Simulation summary

We ran r2SCAN meta-GGA on TaNbW (space group Fmm2) and found that its incompressibility is 223 GPa.
We ran r2SCAN+rVV10 on Mg2Au3 (space group I4/mmm) and found that its incompressibility is 108 GPa.
When CuFe₂V₃O₁₂ (space group P1̄) is calculated with r2SCAN+U, the incompressibility is 78 GPa.
We ran r2SCAN meta-GGA on Pt₄Cu₃Sb (space group I4/mmm) and found that its incompressibility is 203 GPa.
We ran r2SCAN+rVV10 on BeZnGe₂As₄ (space group I4̄2m) and found that its incompressibility is 76 GPa.
When Hf₄AlN₂ (space group Cmcm) is calculated with DFT (PBEsol), the incompressibility is 185 GPa.
We ran r2SCAN+U on BaMn₈O₁₆ (space group P2/c) and found that its incompressibility is 140 GPa.
When HfZr₂Ni₄Sb₄ (space group P4̄2m) is calculated with r2SCAN meta-GGA, the incompressibility is 118 GPa.